Calculated properties

- NaSrPbNbO6 (space group No. 216): PBEsol+U calculated Eg^dir 1.758 eV
- CaRuO4 (space group No. 141): r2SCAN calculated Eg^dir 1.177 eV
- AuTlBr4 (space group No. 12): PBE0 calculated Eg^dir 2.535 eV
- BiAlB2O6 (space group C2): PBE0@PBE calculated Eg^dir 6.694 eV